First-principles data

When o-HfO2 (Pca2₁, polar) ((001) film, equibiaxial strain +3%, single domain, long axis labelled 1, polarization axis labelled 3 with its sense taken from the fluorite parent) is calculated with r2SCAN+rVV10, the electronic (clamped-ion) part of the piezoelectric coefficient e33 is 0.55 C m⁻², the e33^int is -3.01 C m⁻² and the clamped-ion component C33 of the elastic tensor is 425 GPa. When polar orthorhombic (Pca21) Hf0.5Zr0.5O2 with Ga on 12.5% of the cation sites and compensating vacancies on 3.12% of the O sites (stress-free, one quasi-random Hf14Zr14Ga4O62 cell, single domain, axis 1 the long one and 3 along the polarization as counted from fluorite) is calculated with r2SCAN+rVV10, the electronic (clamped-ion) part of the piezoelectric coefficient e33 is 0.44 C m⁻², the e33^int is -1.84 C m⁻² and the clamped-ion component C33 of the elastic tensor is 437 GPa. When cation–anion codoped Pca2₁ HfO2 (La on 6.25% of cation sites, F on 3.12% of anion sites) (fully relaxed (zero stress), one Hf30La2O62F2 SQS realization, single ferroelectric domain, Voigt axes 1 ∥ long lattice vector and 3 ∥ P counted from fluorite) is calculated with r2SCAN+rVV10, the electronic (clamped-ion) part of the piezoelectric coefficient e33 is 0.58 C m⁻², the e33^int is -2.03 C m⁻² and the clamped-ion component C33 of the elastic tensor is 440 GPa. We ran r2SCAN+rVV10 on polar orthorhombic HfO2 (space group 29) with cation-site In at 6.25% and compensating O vacancies on 1.56% of the O sublattice (coherently strained (001) film, 0% biaxial, disorder represented by one Hf30In2O63 quasirandom cell, single ferroelectric domain, 1-axis long, 3-axis parallel to the fluorite-referenced polarization) and found that its electronic (clamped-ion) part of the piezoelectric coefficient e33 is 0.58 C m⁻², its e33^int is -1.77 C m⁻² and its clamped-ion component C33 of the elastic tensor is 451 GPa. When cation-deficient wurtzite Zn0.67Mg0.33O with 2.08% of cation sites vacant to compensate Al on 4.17% of cation sites (fully relaxed, single Zn29Mg16Al2O48 SQS, single domain) is calculated with r2SCAN+rVV10, the electronic (clamped-ion) part of the piezoelectric coefficient e33 is -0.45 C m⁻², the e33^int is 1.94 C m⁻² and the clamped-ion component C33 of the elastic tensor is 294 GPa.